formula; system; theory; remark; Ga 1s XPS binding energy shift (initial-state approximation) referenced to the mean of all Ga sites in the defect-free film [eV]; Ga 1s binding energy shift in the initial-state approximation, relative to the same atom without the defect [eV]
InGaZnO4 in the amorphous state; "Ga atom (neighbours O at 1.79, 1.80 and 1.90 Å; H at 1.62 Å; nearest metal Zn at 3.00 Å; 1.62 Å from the defect) at an O vacancy holding two H (charge 0; as two H on metals; the missing O was bonded to 2 Ga and 1 Zn; nearest metals Ga at 1.7 Å, Ga at 1.9 Å, Zn at 2.0 Å, Zn at 3.8 Å and In at 3.9 Å)"; r²SCAN; "not checked against measurements; a learned potential made the glass; with the core hole its sign may differ"; 0.35; 0.43
amorphous In-Ga-Zn oxide (In:Ga:Zn = 1:2:1); "Ga atom (bonded to 4 O; 2.46 Å from the defect) at an O vacancy (charge +2; the missing O was bonded to 3 Ga; nearest metals Ga at 2.5 Å, Ga at 2.6 Å, Ga at 2.8 Å, Zn at 3.5 Å and Ga at 3.6 Å)"; r²SCAN; "not checked against measurements; a learned potential made the glass; includes a lasting rearrangement of the glass; without the cell's charged background, about 0.2 eV higher per unit of positive charge; with the core hole its sign may differ"; 0.44; 0.07
a-In–Ga–Zn–O with cation ratio In:Ga:Zn = 1:1:2; "Ga atom (bonded to 4 O; 3.25 Å from the defect) at an O vacancy (charge 0; the missing O was bonded to 1 Ga and 2 Zn; nearest metals Ga at 1.5 Å, Zn at 1.6 Å, Zn at 1.7 Å, Zn at 3.2 Å and Ga at 3.3 Å)"; r²SCAN; "not checked against measurements; a learned potential made the glass; with the core hole its sign may differ"; -0.14; -0.07
a-In–Ga–Zn–O with cation ratio In:Ga:Zn = 2:2:1; "Ga atom (bonded to 4 O; 2.69 Å from the defect) at interstitial H (charge -1; as H on metal; nearest metals In at 1.8 Å, Ga at 2.7 Å, In at 2.9 Å, Ga at 3.3 Å and Ga at 3.7 Å)"; r²SCAN; "not checked against measurements; a learned potential made the glass; usually not the lowest form at this charge; includes a lasting rearrangement of the glass; without the cell's charged background, about 0.2 eV higher per unit of positive charge; with the core hole its sign may differ"; 0.23; 0.00
amorphous ternary oxide containing indium and gallium in a mole ratio of 3 to 1; "Ga atom (bonded to 4 O; 2.88 Å from the defect) at interstitial H (charge -1; as a hydroxyl; nearest metals In at 2.4 Å, In at 2.5 Å, In at 2.6 Å, Ga at 2.9 Å and In at 2.9 Å)"; r²SCAN; "not checked against measurements; a learned potential made the glass; it may ionize in a larger cell; metals trap two of the electrons, and in HSE06 such forms are almost never as stable as charge +1; without the cell's charged background, about 0.2 eV higher per unit of positive charge; with the core hole its sign may differ"; 0.13; 0.21
a-In–Ga–Zn–O with cation ratio In:Ga:Zn = 5:1:3; "Ga atom (bonded to 4 O; 2.92 Å from the defect) at an O vacancy holding two H (charge +2; as one H on metal and a hydroxyl; the missing O was bonded to 3 In and 1 Ga; nearest metals Ga at 1.8 Å, In at 2.3 Å, In at 2.3 Å, In at 2.3 Å and In at 3.5 Å)"; r²SCAN; "not checked against measurements; a learned potential made the glass; without the cell's charged background, about 0.2 eV higher per unit of positive charge; with the core hole its sign may differ"; 0.03; 0.04
amorphous ternary oxide containing indium and gallium in a mole ratio of 1 to 2; "Ga atom (bonded to 4 O; to 5 O without the defect; 2.03 Å from the defect) at an O vacancy holding one H (charge +1; as H on metal; the missing O was bonded to 1 In and 2 Ga; nearest metals Ga at 1.9 Å, Ga at 2.0 Å, In at 2.3 Å, In at 3.3 Å and Ga at 3.5 Å)"; r²SCAN; "not checked against measurements; a learned potential made the glass; without the cell's charged background, about 0.2 eV higher per unit of positive charge; with the core hole its sign may differ"; 0.62; 0.51
amorphous Ga2O3; "Ga atom (bonded to 4 O; 3.05 Å from the defect) at an O vacancy (charge +2; the missing O was bonded to 3 Ga; nearest metals Ga at 2.0 Å, Ga at 2.1 Å, Ga at 2.7 Å, Ga at 3.0 Å and Ga at 3.0 Å)"; r²SCAN; "not checked against measurements; a learned potential made the glass; without the cell's charged background, about 0.2 eV higher per unit of positive charge; with the core hole its sign may differ"; -0.19; -0.09
amorphous In-Ga-Zn oxide (In:Ga:Zn = 1:3:2); "Ga atom (bonded to 4 O; 2.37 Å from the defect) at interstitial H (charge -1; as a hydroxyl; nearest metals Ga at 2.4 Å, Ga at 2.4 Å, In at 2.6 Å, In at 2.6 Å and Ga at 3.0 Å)"; r²SCAN; "not checked against measurements; a learned potential made the glass; it may ionize in a larger cell; metals trap two of the electrons, and in HSE06 such forms are almost never as stable as charge +1; without the cell's charged background, about 0.2 eV higher per unit of positive charge; with the core hole its sign may differ"; 0.27; 0.24
amorphous ternary oxide containing gallium and zinc in a mole ratio of 5 to 1; "Ga atom (bonded to 5 O; 2.44 Å from the defect) at interstitial H (charge -1; as H on metal; nearest metals Ga at 1.6 Å, Ga at 2.4 Å, Ga at 2.9 Å, Ga at 3.0 Å and Zn at 3.1 Å)"; r²SCAN; "not checked against measurements; a learned potential made the glass; usually not the lowest form at this charge; without the cell's charged background, about 0.2 eV higher per unit of positive charge; with the core hole its sign may differ"; 0.02; 0.00
a-In–Ga–Zn–O with cation ratio In:Ga:Zn = 3:1:1; "Ga atom (bonded to 4 O; to 5 O without the defect; 3.86 Å from the defect) at interstitial H (charge +1; as a hydroxyl; nearest metals Ga at 2.6 Å, In at 2.6 Å, In at 2.6 Å, In at 3.0 Å and Zn at 3.2 Å)"; r²SCAN; "not checked against measurements; a learned potential made the glass; without the cell's charged background, about 0.2 eV higher per unit of positive charge; with the core hole its sign may differ"; 0.23; 0.12
amorphous In-Ga-Zn oxide (In:Ga:Zn = 5:1:6); "Ga atom (bonded to 4 O; 3.91 Å from the defect) at an O vacancy holding two H (charge 0; as two H on metals; the missing O was bonded to 1 In and 3 Zn; nearest metals Zn at 1.9 Å, Zn at 1.9 Å, In at 2.1 Å, Zn at 2.2 Å and In at 3.6 Å)"; r²SCAN; "not checked against measurements; a learned potential made the glass; with the core hole its sign may differ"; 0.14; -0.04
a-In–Ga–Zn–O with cation ratio In:Ga:Zn = 1:4:1; "Ga atom (neighbours O at 1.81, 1.86, 1.87 and 2.00 Å; nearest metal Ga at 2.88 Å; 2.45 Å from the defect) at an O vacancy (charge +2; the missing O was bonded to 1 In and 2 Ga; nearest metals Ga at 2.4 Å, In at 2.5 Å, Ga at 2.9 Å, Ga at 2.9 Å and Ga at 3.3 Å)"; r²SCAN; "not checked against measurements; a learned potential made the glass; without the cell's charged background, about 0.2 eV higher per unit of positive charge; with the core hole its sign may differ"; 0.90; 0.93
a-In–Ga–Zn–O with cation ratio In:Ga:Zn = 4:1:1; "Ga atom (bonded to 5 O; 3.95 Å from the defect) at an O vacancy holding one H (charge +1; as H on metal; the missing O was bonded to 3 In and 1 Ga; nearest metals In at 2.1 Å, Ga at 2.2 Å, In at 2.3 Å, In at 2.7 Å and Zn at 3.0 Å)"; r²SCAN; "not checked against measurements; a learned potential made the glass; without the cell's charged background, about 0.2 eV higher per unit of positive charge; with the core hole its sign may differ"; 0.41; 0.16
amorphous ternary oxide containing indium and gallium in a mole ratio of 1 to 5; "Ga atom (bonded to 4 O; 3.89 Å from the defect) at an O vacancy holding one H (charge +1; as H on metal; the missing O was bonded to 3 Ga; nearest metals Ga at 2.0 Å, Ga at 2.2 Å, Ga at 2.7 Å, Ga at 3.0 Å and Ga at 3.3 Å)"; r²SCAN; "not checked against measurements; a learned potential made the glass; includes a lasting rearrangement of the glass; without the cell's charged background, about 0.2 eV higher per unit of positive charge; with the core hole its sign may differ"; 0.19; 0.11
amorphous ternary oxide containing gallium and zinc in a mole ratio of 2 to 1; "Ga atom (neighbours O at 1.83, 1.85 and 1.89 Å; H at 1.57 Å; nearest metal Ga at 3.00 Å; 1.57 Å from the defect) at an O vacancy holding one H (charge +1; as H on metal; the missing O was bonded to 2 Ga and 2 Zn; nearest metals Ga at 1.8 Å, Zn at 2.1 Å, Ga at 2.4 Å, Zn at 2.6 Å and Ga at 3.4 Å)"; r²SCAN; "not checked against measurements; a learned potential made the glass; without the cell's charged background, about 0.2 eV higher per unit of positive charge; with the core hole its sign may differ"; 0.11; 0.09